Relaxed structures from a DFT study of the etch step (*O)Si(OH)3 + H2O(g) → *OH + Si(OH)4(g) (H2O breaking the last Si-O back bond, with a neighbouring group of the surface as the proton's relay; once the site has reacted with 2 H2O) on α-quartz SiO2(10-10) with 7.6 vicinal silanols per nm²

They can include metastable forms, forms that only their symmetry keeps from distorting, and reference structures, such as a clean host or a free molecule. Many lattices were held, and may come from another functional. Learned potentials proposed many of the starting structures, and made any amorphous part.

A slab (26 H, 73 O and 30 Si atoms), relaxed in r2SCAN+rVV10 with the first 50 atoms held:
129
Lattice="11.1211 0 0 0.9374 11.7659 0 0 0 25" pbc="T T F"
O 2.27 1.44 6
O 9.13 3.794 6
O 4.869 6.147 6
O 11.729 8.5 6
O 7.468 10.853 6
H 9.507 0.821 6.15
H 1.326 1.627 6.058
H 5.245 3.174 6.15
H 8.186 3.98 6.058
H 0.985 5.527 6.15
H 3.925 6.333 6.058
H 7.845 7.88 6.15
H 10.785 8.686 6.058
H 3.584 10.234 6.15
H 6.524 11.04 6.058
O 10.154 1.363 6.607
O 5.893 3.716 6.607
O 1.633 6.069 6.607
O 8.493 8.422 6.607
O 4.232 10.776 6.607
Si 2.844 0.477 7.166
Si 9.704 2.83 7.166
Si 5.443 5.183 7.166
Si 1.182 7.536 7.166
Si 8.042 9.889 7.166
O 4.239 1.069 7.729
O 11.099 3.422 7.729
O 6.838 5.776 7.729
O 2.577 8.129 7.729
O 9.437 10.482 7.729
O 1.736 0.404 8.335
O 8.596 2.757 8.335
O 4.335 5.111 8.335
O 11.195 7.464 8.335
O 6.935 9.817 8.335
O 6.589 1.14 8.897
O 2.328 3.493 8.897
O 9.188 5.846 8.897
O 4.928 8.199 8.897
O 11.788 10.553 8.897
Si 5.005 1.33 9.123
Si 0.744 3.684 9.123
Si 7.604 6.037 9.123
Si 3.343 8.39 9.123
Si 10.203 10.743 9.123
Si 8.002 1.723 9.425
Si 3.741 4.076 9.425
Si 10.601 6.429 9.425
Si 6.34 8.782 9.425
Si 2.079 11.135 9.425
O 9.013 0.486 9.64
O 0.485 5.19 9.649
O 7.345 7.544 9.648
O 4.744 2.835 9.65
O 3.061 9.881 9.709
O 4.441 0.254 10.178
O 0.225 2.625 10.226
O 7.068 4.984 10.208
O 2.77 7.354 10.235
O 9.671 9.705 10.25
O 0.923 0.13 10.825
O 7.831 2.517 10.817
O 3.595 4.886 10.808
O 10.379 7.216 10.813
O 6.101 9.564 10.815
Si 0.718 1.635 11.402
Si 7.559 4.007 11.388
Si 3.18 6.322 11.42
Si 9.971 8.651 11.439
Si 5.905 11.073 11.384
H 2.646 9.608 11.618
O 7.331 11.658 11.883
O 2.126 2.136 12.004
O 8.919 4.57 12.063
O 4.419 6.978 12.221
O 11.213 9.139 12.342
O 1.924 6.054 12.396
O 8.663 8.495 12.375
O 10.681 1.6 12.521
O 6.362 3.978 12.456
O 2.667 9.545 12.584
O 4.877 11.125 12.611
H 4.139 10.489 12.694
O 9.652 11.687 13.079
O 4.459 2.362 13.19
Si 7.141 0.205 13.28
Si 2.867 2.389 13.429
O 6.744 6.973 13.406
Si 1.229 9.63 13.354
O 11.126 4.647 13.497
Si 9.54 4.892 13.527
Si 10.092 0.573 13.625
Si 5.891 2.956 13.615
Si 5.162 7.18 13.638
O 6.951 1.746 13.714
Si 1.519 5.163 13.698
Si 8.203 7.633 13.674
O 2.463 3.878 13.927
O 9.248 6.428 13.925
O 0.952 11.136 13.874
O 4.87 8.66 14.232
O 2.5 1.252 14.516
O 7.552 11.021 14.489
O 8.931 3.885 14.663
O 4.661 6.061 14.725
O 1.302 8.677 14.669
H 8.063 9.524 14.839
H 6.635 11.154 14.837
H 8.003 3.981 14.947
H 1.49 7.019 14.904
O 9.883 1.368 15.024
H 9.491 2.27 14.952
O 5.988 3.722 15.04
O 1.782 6.083 15.01
H 3.714 6.067 14.975
O 8.182 8.553 15.004
H 4.46 11.599 15.014
H 5.505 4.577 15.077
H 1.932 1.45 15.319
H 1.962 8.941 15.351
O 5.069 10.991 15.493
Si 4.843 9.395 15.684
H 11.207 1.481 16.163
H 6.815 8.577 16.309
O 3.359 9.143 16.365
O 0.965 1.633 16.573
O 5.945 8.795 16.692
H 3.363 8.611 17.167
H 1.064 0.96 17.253

A slab (26 H, 73 O and 30 Si atoms), relaxed in r2SCAN+rVV10 with the first 50 atoms held:
129
Lattice="11.1211 0 0 0.9374 11.7659 0 0 0 25" pbc="T T F"
O 2.27 1.44 6
O 9.13 3.794 6
O 4.869 6.147 6
O 11.729 8.5 6
O 7.468 10.853 6
H 9.507 0.821 6.15
H 1.326 1.627 6.058
H 5.245 3.174 6.15
H 8.186 3.98 6.058
H 0.985 5.527 6.15
H 3.925 6.333 6.058
H 7.845 7.88 6.15
H 10.785 8.686 6.058
H 3.584 10.234 6.15
H 6.524 11.04 6.058
O 10.154 1.363 6.607
O 5.893 3.716 6.607
O 1.633 6.069 6.607
O 8.493 8.422 6.607
O 4.232 10.776 6.607
Si 2.844 0.477 7.166
Si 9.704 2.83 7.166
Si 5.443 5.183 7.166
Si 1.182 7.536 7.166
Si 8.042 9.889 7.166
O 4.239 1.069 7.729
O 11.099 3.422 7.729
O 6.838 5.776 7.729
O 2.577 8.129 7.729
O 9.437 10.482 7.729
O 1.736 0.404 8.335
O 8.596 2.757 8.335
O 4.335 5.111 8.335
O 11.195 7.464 8.335
O 6.935 9.817 8.335
O 6.589 1.14 8.897
O 2.328 3.493 8.897
O 9.188 5.846 8.897
O 4.928 8.199 8.897
O 11.788 10.553 8.897
Si 5.005 1.33 9.123
Si 0.744 3.684 9.123
Si 7.604 6.037 9.123
Si 3.343 8.39 9.123
Si 10.203 10.743 9.123
Si 8.002 1.723 9.425
Si 3.741 4.076 9.425
Si 10.601 6.429 9.425
Si 6.34 8.782 9.425
Si 2.079 11.135 9.425
O 9.013 0.486 9.639
O 0.485 5.19 9.649
O 7.346 7.546 9.644
O 4.741 2.834 9.652
O 3.069 9.885 9.7
O 4.47 0.272 10.223
O 0.217 2.628 10.218
O 7.048 4.989 10.209
O 2.753 7.361 10.222
O 9.687 9.711 10.261
O 0.944 0.142 10.819
O 7.815 2.517 10.811
O 3.548 4.88 10.806
O 10.377 7.214 10.814
O 6.131 9.573 10.813
Si 0.652 1.63 11.405
Si 7.474 3.987 11.399
Si 3.17 6.332 11.408
Si 5.951 11.072 11.406
Si 9.992 8.652 11.45
H 2.645 9.513 11.525
O 7.36 11.634 11.969
O 2.017 2.136 12.109
O 8.789 4.557 12.145
O 4.443 6.972 12.156
O 11.256 9.124 12.335
O 10.531 1.555 12.421
O 6.204 3.875 12.384
O 1.908 6.152 12.393
O 8.692 8.517 12.395
O 2.705 9.595 12.487
H 4.008 10.658 12.53
O 4.917 11.022 12.649
O 6.778 6.911 13.288
Si 1.291 9.656 13.308
Si 7.085 0.201 13.417
O 4.346 2.304 13.388
O 11.102 4.665 13.412
O 9.61 11.693 13.359
Si 2.752 2.481 13.512
Si 9.514 4.899 13.552
Si 5.212 7.212 13.562
Si 10.116 0.593 13.662
Si 5.805 2.953 13.654
Si 1.459 5.266 13.682
Si 8.191 7.627 13.667
H 5.063 9.492 13.659
O 6.874 1.754 13.787
O 1.02 11.174 13.777
O 2.454 4.014 13.896
O 9.261 6.444 13.938
O 4.98 8.68 14.192
O 1.438 8.752 14.644
O 7.391 11.023 14.573
O 2.27 1.466 14.697
O 8.994 3.895 14.731
O 4.69 6.146 14.69
H 1.436 7.117 14.917
H 7.89 9.475 14.891
H 6.477 11.202 14.916
O 10.251 1.44 15.033
H 1.346 1.489 14.994
O 5.976 3.806 15.017
H 8.06 3.937 15.003
H 5.51 4.671 15.039
O 1.636 6.156 15.015
H 3.774 6.219 15.011
O 8.06 8.51 15.002
H 9.803 2.312 15.052
H 3.372 0.196 15.332
H 2.085 9.096 15.312
O 4.961 11.301 15.646
H 6.205 8.826 16.24
O 3.088 9.645 16.556
Si 4.59 10.278 16.861
O 5.799 9.227 17.02
H 2.564 9.565 17.36
O 4.36 10.996 18.304
H 5.137 11.164 18.84

A slab (26 H, 73 O and 30 Si atoms), relaxed in r2SCAN+rVV10 with the first 50 atoms held:
129
Lattice="11.1211 0 0 0.9374 11.7659 0 0 0 25" pbc="T T F"
O 2.27 1.44 6
O 9.13 3.794 6
O 4.869 6.147 6
O 11.729 8.5 6
O 7.468 10.853 6
H 9.507 0.821 6.15
H 1.326 1.627 6.058
H 5.245 3.174 6.15
H 8.186 3.98 6.058
H 0.985 5.527 6.15
H 3.925 6.333 6.058
H 7.845 7.88 6.15
H 10.785 8.686 6.058
H 3.584 10.234 6.15
H 6.524 11.04 6.058
O 10.154 1.363 6.607
O 5.893 3.716 6.607
O 1.633 6.069 6.607
O 8.493 8.422 6.607
O 4.232 10.776 6.607
Si 2.844 0.477 7.166
Si 9.704 2.83 7.166
Si 5.443 5.183 7.166
Si 1.182 7.536 7.166
Si 8.042 9.889 7.166
O 4.239 1.069 7.729
O 11.099 3.422 7.729
O 6.838 5.776 7.729
O 2.577 8.129 7.729
O 9.437 10.482 7.729
O 1.736 0.404 8.335
O 8.596 2.757 8.335
O 4.335 5.111 8.335
O 11.195 7.464 8.335
O 6.935 9.817 8.335
O 6.589 1.14 8.897
O 2.328 3.493 8.897
O 9.188 5.846 8.897
O 4.928 8.199 8.897
O 11.788 10.553 8.897
Si 5.005 1.33 9.123
Si 0.744 3.684 9.123
Si 7.604 6.037 9.123
Si 3.343 8.39 9.123
Si 10.203 10.743 9.123
Si 8.002 1.723 9.425
Si 3.741 4.076 9.425
Si 10.601 6.429 9.425
Si 6.34 8.782 9.425
Si 2.079 11.135 9.425
O 9.01 0.485 9.647
O 3.088 9.9 9.647
O 4.743 2.834 9.653
O 0.483 5.188 9.655
O 7.347 7.545 9.651
O 4.48 0.265 10.206
O 11.326 2.627 10.213
O 7.065 4.99 10.22
O 2.772 7.335 10.211
O 9.654 9.706 10.249
O 0.927 0.138 10.827
O 7.811 2.511 10.817
O 3.562 4.865 10.815
O 10.373 7.216 10.815
O 6.104 9.558 10.823
Si 0.738 1.652 11.375
Si 7.516 3.992 11.401
Si 3.153 6.314 11.399
Si 9.982 8.658 11.439
Si 5.894 11.055 11.398
O 2.177 2.158 11.921
O 7.28 11.565 12.043
O 8.858 4.539 12.12
O 4.411 6.917 12.218
O 11.241 9.18 12.297
O 6.281 3.93 12.435
O 1.884 6.11 12.375
O 8.702 8.497 12.419
H 3.907 10.607 12.381
O 10.758 1.657 12.55
O 4.748 11.097 12.547
O 2.702 9.459 12.678
O 9.728 11.731 13.015
H 3.363 8.968 13.211
Si 7.227 0.191 13.338
O 4.438 2.297 13.34
Si 2.833 2.439 13.379
O 6.735 6.984 13.397
Si 1.23 9.6 13.364
O 11.119 4.657 13.473
Si 10.157 0.598 13.617
Si 5.894 2.923 13.645
Si 9.527 4.862 13.561
Si 5.153 7.077 13.638
O 6.981 1.739 13.699
Si 1.501 5.203 13.67
Si 8.203 7.621 13.697
O 2.5 3.947 13.834
O 1.065 11.168 13.781
O 9.224 6.399 13.953
H 1.741 0.619 14.153
O 4.673 8.521 14.228
H 4.989 11.166 14.26
O 2.228 1.393 14.47
O 7.815 11.051 14.637
O 8.989 3.846 14.717
O 4.701 5.938 14.715
O 1.136 8.685 14.707
H 8.163 9.498 14.912
H 8.055 3.893 14.998
H 3.776 5.973 15.028
O 1.77 6.082 15.004
H 1.421 7 14.968
O 8.12 8.516 15.037
H 6.882 11.092 14.975
O 9.995 1.273 15.069
H 9.651 2.19 15.087
O 6.072 3.688 15.062
H 5.579 4.534 15.129
O 5.261 10.916 15.174
H 1.819 8.955 15.375
Si 4.738 9.425 15.612
O 3.215 9.521 16.162
H 1.84 0.764 16.29
H 6.636 8.569 16.365
H 2.884 10.412 16.491
H 0.42 0.295 16.572
O 5.735 8.76 16.679
O 1.34 0.114 16.81

A slab (26 H, 73 O and 30 Si atoms), relaxed in r2SCAN+rVV10 with the first 50 atoms held:
129
Lattice="11.1211 0 0 0.9374 11.7659 0 0 0 25" pbc="T T F"
O 2.27 1.44 6
O 9.13 3.794 6
O 4.869 6.147 6
O 11.729 8.5 6
O 7.468 10.853 6
H 9.507 0.821 6.15
H 1.326 1.627 6.058
H 5.245 3.174 6.15
H 8.186 3.98 6.058
H 0.985 5.527 6.15
H 3.925 6.333 6.058
H 7.845 7.88 6.15
H 10.785 8.686 6.058
H 3.584 10.234 6.15
H 6.524 11.04 6.058
O 10.154 1.363 6.607
O 5.893 3.716 6.607
O 1.633 6.069 6.607
O 8.493 8.422 6.607
O 4.232 10.776 6.607
Si 2.844 0.477 7.166
Si 9.704 2.83 7.166
Si 5.443 5.183 7.166
Si 1.182 7.536 7.166
Si 8.042 9.889 7.166
O 4.239 1.069 7.729
O 11.099 3.422 7.729
O 6.838 5.776 7.729
O 2.577 8.129 7.729
O 9.437 10.482 7.729
O 1.736 0.404 8.335
O 8.596 2.757 8.335
O 4.335 5.111 8.335
O 11.195 7.464 8.335
O 6.935 9.817 8.335
O 6.589 1.14 8.897
O 2.328 3.493 8.897
O 9.188 5.846 8.897
O 4.928 8.199 8.897
O 11.788 10.553 8.897
Si 5.005 1.33 9.123
Si 0.744 3.684 9.123
Si 7.604 6.037 9.123
Si 3.343 8.39 9.123
Si 10.203 10.743 9.123
Si 8.002 1.723 9.425
Si 3.741 4.076 9.425
Si 10.601 6.429 9.425
Si 6.34 8.782 9.425
Si 2.079 11.135 9.425
O 9.016 0.487 9.64
O 7.345 7.545 9.646
O 4.742 2.834 9.65
O 0.485 5.189 9.651
O 3.064 9.884 9.707
O 4.467 0.263 10.202
O 0.212 2.624 10.215
O 7.066 4.986 10.212
O 2.774 7.355 10.233
O 9.655 9.702 10.242
O 0.918 0.133 10.823
O 7.826 2.514 10.815
O 3.593 4.887 10.807
O 10.377 7.216 10.813
O 6.112 9.564 10.816
Si 0.732 1.647 11.381
Si 7.527 3.995 11.395
Si 3.186 6.327 11.423
Si 9.973 8.655 11.437
Si 5.931 11.068 11.399
H 2.683 9.571 11.566
O 2.17 2.139 11.936
O 7.356 11.63 11.924
O 8.87 4.547 12.105
O 4.423 6.98 12.227
O 11.236 9.182 12.287
O 6.294 3.93 12.425
O 1.923 6.07 12.39
O 8.697 8.496 12.412
O 2.707 9.486 12.531
O 10.751 1.641 12.553
O 4.872 11.097 12.609
H 4.179 10.407 12.666
O 9.725 11.718 13.061
Si 7.208 0.198 13.298
O 4.451 2.309 13.327
Si 1.274 9.605 13.303
Si 2.849 2.397 13.387
O 6.74 6.988 13.388
O 11.123 4.653 13.457
Si 10.162 0.58 13.63
Si 5.904 2.938 13.642
Si 9.534 4.867 13.551
O 6.979 1.74 13.712
Si 1.51 5.172 13.684
Si 5.161 7.18 13.652
Si 8.203 7.622 13.699
O 1.084 11.158 13.782
O 2.459 3.879 13.883
O 9.229 6.4 13.947
H 1.688 0.615 14.18
O 4.834 8.64 14.27
O 2.363 1.255 14.457
O 7.696 11.016 14.53
O 1.295 8.67 14.621
O 8.994 3.84 14.699
O 4.683 6.027 14.712
H 1.469 6.992 14.939
H 8.109 9.494 14.893
H 6.779 11.12 14.904
H 4.726 11.592 14.861
O 6.055 3.73 15.045
H 8.069 3.908 14.999
O 1.767 6.058 15.014
H 3.757 6.053 15.024
O 8.153 8.516 15.04
O 10.045 1.271 15.082
H 9.682 2.181 15.1
H 5.569 4.583 15.089
H 1.988 8.948 15.288
O 5.259 11.027 15.447
Si 4.779 9.47 15.677
O 3.227 9.496 16.17
H 1.792 0.759 16.435
H 0.352 0.278 16.543
H 6.641 8.556 16.453
H 2.862 10.353 16.531
O 1.248 0.074 16.849
O 5.756 8.802 16.765

A slab (26 H, 73 O and 30 Si atoms), relaxed in r2SCAN+rVV10 with the first 50 atoms held:
129
Lattice="11.1211 0 0 0.9374 11.7659 0 0 0 25" pbc="T T F"
O 2.27 1.44 6
O 9.13 3.794 6
O 4.869 6.147 6
O 11.729 8.5 6
O 7.468 10.853 6
H 9.507 0.821 6.15
H 1.326 1.627 6.058
H 5.245 3.174 6.15
H 8.186 3.98 6.058
H 0.985 5.527 6.15
H 3.925 6.333 6.058
H 7.845 7.88 6.15
H 10.785 8.686 6.058
H 3.584 10.234 6.15
H 6.524 11.04 6.058
O 10.154 1.363 6.607
O 5.893 3.716 6.607
O 1.633 6.069 6.607
O 8.493 8.422 6.607
O 4.232 10.776 6.607
Si 2.844 0.477 7.166
Si 9.704 2.83 7.166
Si 5.443 5.183 7.166
Si 1.182 7.536 7.166
Si 8.042 9.889 7.166
O 4.239 1.069 7.729
O 11.099 3.422 7.729
O 6.838 5.776 7.729
O 2.577 8.129 7.729
O 9.437 10.482 7.729
O 1.736 0.404 8.335
O 8.596 2.757 8.335
O 4.335 5.111 8.335
O 11.195 7.464 8.335
O 6.935 9.817 8.335
O 6.589 1.14 8.897
O 2.328 3.493 8.897
O 9.188 5.846 8.897
O 4.928 8.199 8.897
O 11.788 10.553 8.897
Si 5.005 1.33 9.123
Si 0.744 3.684 9.123
Si 7.604 6.037 9.123
Si 3.343 8.39 9.123
Si 10.203 10.743 9.123
Si 8.002 1.723 9.425
Si 3.741 4.076 9.425
Si 10.601 6.429 9.425
Si 6.34 8.782 9.425
Si 2.079 11.135 9.425
O 9.013 0.486 9.641
O 0.485 5.19 9.65
O 7.345 7.544 9.648
O 4.744 2.835 9.651
O 3.061 9.881 9.71
O 4.439 0.254 10.177
O 0.226 2.625 10.227
O 7.068 4.985 10.208
O 2.77 7.354 10.235
O 9.672 9.706 10.25
O 0.922 0.129 10.825
O 7.832 2.518 10.817
O 3.595 4.885 10.808
O 10.38 7.215 10.814
O 6.1 9.564 10.815
Si 0.715 1.634 11.403
Si 7.558 4.006 11.388
Si 3.178 6.321 11.419
Si 9.972 8.651 11.439
Si 5.902 11.073 11.383
H 2.644 9.609 11.62
O 7.328 11.661 11.881
O 2.121 2.134 12.012
O 8.916 4.57 12.067
O 4.417 6.975 12.222
O 11.212 9.137 12.344
O 1.92 6.053 12.394
O 8.661 8.494 12.371
O 10.673 1.598 12.517
O 6.358 3.975 12.453
O 2.665 9.545 12.586
O 4.875 11.125 12.611
H 4.138 10.488 12.696
O 9.646 11.682 13.082
O 4.455 2.36 13.196
Si 7.135 0.204 13.28
Si 2.863 2.388 13.435
O 6.746 6.967 13.403
Si 1.228 9.631 13.356
O 11.124 4.646 13.502
Si 9.539 4.894 13.529
Si 10.086 0.573 13.623
Si 5.888 2.954 13.615
Si 5.164 7.177 13.637
O 6.949 1.745 13.715
Si 1.518 5.164 13.698
Si 8.202 7.633 13.671
O 2.463 3.88 13.929
O 9.251 6.431 13.923
O 0.949 11.138 13.873
O 4.876 8.658 14.229
O 2.496 1.255 14.526
O 7.539 11.02 14.486
O 8.926 3.891 14.667
O 4.663 6.061 14.727
O 1.302 8.681 14.672
H 8.054 9.525 14.832
H 6.621 11.152 14.831
H 9.482 2.274 14.946
H 7.995 3.984 14.943
H 1.493 7.023 14.901
O 9.876 1.372 15.02
O 5.988 3.724 15.039
O 1.785 6.087 15.007
H 3.714 6.066 14.972
O 8.18 8.555 14.998
H 4.447 11.594 15.023
H 5.504 4.579 15.075
H 1.925 1.448 15.327
H 1.961 8.946 15.354
O 5.056 10.984 15.498
Si 4.843 9.387 15.685
H 11.19 1.494 16.159
H 6.821 8.571 16.296
O 3.364 9.124 16.373
O 0.948 1.641 16.573
O 5.953 8.787 16.685
H 3.369 8.517 17.12
H 1.03 0.991 17.276

A slab (22 H, 69 O and 29 Si atoms), relaxed in r2SCAN+rVV10 with the first 50 atoms held:
120
Lattice="11.1211 0 0 0.9374 11.7659 0 0 0 25" pbc="T T F"
O 2.27 1.44 6
O 9.13 3.794 6
O 4.869 6.147 6
O 11.729 8.5 6
O 7.468 10.853 6
H 9.507 0.821 6.15
H 1.326 1.627 6.058
H 5.245 3.174 6.15
H 8.186 3.98 6.058
H 0.985 5.527 6.15
H 3.925 6.333 6.058
H 7.845 7.88 6.15
H 10.785 8.686 6.058
H 3.584 10.234 6.15
H 6.524 11.04 6.058
O 10.154 1.363 6.607
O 5.893 3.716 6.607
O 1.633 6.069 6.607
O 8.493 8.422 6.607
O 4.232 10.776 6.607
Si 2.844 0.477 7.166
Si 9.704 2.83 7.166
Si 5.443 5.183 7.166
Si 1.182 7.536 7.166
Si 8.042 9.889 7.166
O 4.239 1.069 7.729
O 11.099 3.422 7.729
O 6.838 5.776 7.729
O 2.577 8.129 7.729
O 9.437 10.482 7.729
O 1.736 0.404 8.335
O 8.596 2.757 8.335
O 4.335 5.111 8.335
O 11.195 7.464 8.335
O 6.935 9.817 8.335
O 6.589 1.14 8.897
O 2.328 3.493 8.897
O 9.188 5.846 8.897
O 4.928 8.199 8.897
O 11.788 10.553 8.897
Si 5.005 1.33 9.123
Si 0.744 3.684 9.123
Si 7.604 6.037 9.123
Si 3.343 8.39 9.123
Si 10.203 10.743 9.123
Si 8.002 1.723 9.425
Si 3.741 4.076 9.425
Si 10.601 6.429 9.425
Si 6.34 8.782 9.425
Si 2.079 11.135 9.425
O 9.012 0.484 9.649
O 4.742 2.835 9.654
O 0.483 5.187 9.658
O 7.345 7.543 9.651
O 3.079 9.893 9.66
O 4.445 0.273 10.197
O 0.208 2.621 10.221
O 7.034 4.984 10.207
O 2.799 7.339 10.224
O 9.609 9.691 10.195
O 1.018 0.15 10.836
O 7.804 2.502 10.816
O 3.57 4.871 10.825
O 10.389 7.218 10.812
O 6.114 9.571 10.814
Si 0.635 1.626 11.42
Si 7.466 3.975 11.39
Si 3.247 6.339 11.409
Si 9.952 8.665 11.391
Si 5.815 11.051 11.397
O 8.807 4.559 12.081
H 3.709 11.197 12.127
O 7.163 11.594 12.104
O 1.95 2.201 12.16
O 4.521 6.979 12.181
O 11.187 9.262 12.227
O 8.644 8.484 12.32
O 10.497 1.449 12.408
O 6.233 3.845 12.413
O 1.997 6.254 12.442
O 4.595 11.024 12.472
H 2.38 8.078 13.15
O 11.152 4.649 13.291
O 4.292 2.339 13.38
O 9.505 11.691 13.405
Si 6.974 0.166 13.499
Si 9.567 4.89 13.464
O 6.843 6.933 13.486
O 2.378 8.997 13.459
Si 2.702 2.54 13.566
Si 5.275 7.309 13.587
H 4.506 9.431 13.616
Si 0.845 9.512 13.623
Si 10.039 0.562 13.691
Si 5.754 2.954 13.685
Si 1.462 5.314 13.674
Si 8.296 7.627 13.654
O 9.374 6.443 13.845
O 6.771 1.714 13.896
O 2.501 4.114 13.907
O 0.884 11.097 13.907
O 5.222 8.88 13.974
H 6.435 10.57 14.542
O 9.028 3.922 14.664
O 7.332 10.923 14.651
O 2.194 1.578 14.752
O 4.672 6.333 14.754
O 11.308 8.651 14.838
O 10.163 1.462 15.024
H 1.271 1.59 15.041
H 9.738 2.345 15.009
O 5.911 3.856 15.018
H 8.104 4.002 14.955
H 5.452 4.72 15.037
O 1.484 6.217 15.01
O 8.507 8.552 14.967
H 10.348 8.694 15.028
H 8.102 9.451 14.962
H 3.767 6.457 15.077
H 0.957 7.043 15.06

A slab (22 H, 69 O and 29 Si atoms), relaxed in r2SCAN+rVV10 with the first 50 atoms held:
120
Lattice="11.1211 0 0 0.9374 11.7659 0 0 0 25" pbc="T T F"
O 2.27 1.44 6
O 9.13 3.794 6
O 4.869 6.147 6
O 11.729 8.5 6
O 7.468 10.853 6
H 1.326 1.627 6.058
H 8.186 3.98 6.058
H 3.925 6.333 6.058
H 10.785 8.686 6.058
H 6.524 11.04 6.058
H 9.506 0.821 6.15
H 5.246 3.174 6.15
H 0.985 5.527 6.15
H 7.845 7.88 6.15
H 3.584 10.234 6.15
O 10.154 1.363 6.607
O 5.894 3.716 6.607
O 1.632 6.069 6.607
O 8.493 8.422 6.607
O 4.232 10.776 6.607
Si 2.844 0.477 7.166
Si 9.704 2.83 7.166
Si 5.443 5.183 7.166
Si 1.182 7.536 7.166
Si 8.042 9.89 7.166
O 4.239 1.069 7.729
O 11.099 3.422 7.729
O 6.838 5.776 7.729
O 2.577 8.129 7.729
O 9.437 10.482 7.729
O 1.736 0.404 8.334
O 8.596 2.757 8.334
O 4.335 5.11 8.334
O 11.196 7.464 8.334
O 6.935 9.817 8.334
O 6.589 1.14 8.897
O 2.328 3.493 8.897
O 9.188 5.846 8.897
O 4.928 8.199 8.897
O 11.788 10.552 8.897
Si 5.005 1.33 9.123
Si 0.744 3.684 9.123
Si 7.604 6.037 9.123
Si 3.343 8.39 9.123
Si 10.203 10.743 9.123
Si 8.002 1.723 9.425
Si 3.741 4.076 9.425
Si 10.601 6.429 9.425
Si 6.34 8.782 9.425
Si 2.079 11.135 9.425
O 9.01 0.484 9.653
O 4.741 2.832 9.655
O 0.481 5.187 9.654
O 7.342 7.542 9.654
O 3.088 9.898 9.657
O 4.444 0.275 10.214
O 11.326 2.624 10.221
O 7.052 4.985 10.212
O 2.796 7.346 10.227
O 9.59 9.687 10.181
O 0.988 0.147 10.829
O 7.802 2.504 10.819
O 3.582 4.88 10.813
O 10.385 7.221 10.812
O 6.139 9.57 10.819
Si 0.65 1.627 11.411
Si 7.486 3.982 11.395
Si 3.199 6.334 11.42
Si 9.967 8.677 11.379
Si 5.876 11.057 11.389
O 1.987 2.199 12.116
O 8.824 4.545 12.11
O 7.225 11.634 12.057
O 4.478 6.928 12.223
O 11.218 9.317 12.16
O 8.682 8.509 12.343
H 3.835 10.758 12.333
O 10.54 1.488 12.44
O 6.244 3.892 12.415
O 1.915 6.132 12.373
O 4.755 10.95 12.574
O 2.451 9.146 13.164
O 4.323 2.329 13.346
O 9.532 11.706 13.344
O 11.119 4.651 13.431
Si 7.02 0.221 13.454
Si 2.728 2.508 13.529
Si 9.532 4.89 13.522
O 6.788 7.08 13.489
Si 0.934 9.546 13.516
Si 5.192 7.269 13.636
H 4.992 9.539 13.56
Si 10.05 0.583 13.695
Si 5.766 2.981 13.666
Si 1.473 5.281 13.679
Si 8.283 7.674 13.675
H 3.145 9.038 13.841
O 6.806 1.759 13.862
O 2.489 4.057 13.929
O 9.294 6.439 13.888
O 11.984 11.106 13.934
O 4.86 8.775 14.164
O 7.376 11.002 14.632
O 2.252 1.491 14.69
O 8.961 3.923 14.709
O 11.5 8.604 14.733
O 4.668 6.25 14.8
H 1.348 1.529 15.027
O 10.113 1.464 15.043
H 9.69 2.348 15.025
O 5.902 3.846 15.024
H 8.03 3.997 14.979
O 1.638 6.211 14.995
H 3.727 6.278 15.05
H 1.156 7.067 15.005
O 8.527 8.596 14.985
H 10.569 8.684 15.012
H 8.094 9.475 14.992
H 6.482 11.161 14.955
H 5.438 4.711 15.054
